Calculated properties

Compound	System	Functional	Remark	E_B − ⟨E_B⟩ for O 1s (average taken inside the amorphous SiO2 without the defect) [eV]
SiO2 on the polar planes of SiC (4H polytype)	O atom (bonded to 2 Si at 1.61 to 1.62 Å with an angle of 157°; 3.3 Å from the defect's centre; 2.2 Å into the amorphous SiO2 from the interface at the C face (000-1) of 4H-SiC) at a C dangling bond (backed by three Si) with added Cl (charge 0; 0.1 Å into the 4H-SiC from the interface at the C face (000-1) of 4H-SiC) in a stack	HSE06 ΔSCF	atoms' shifts narrowly missed their lab check; one small model of the interface	-0.48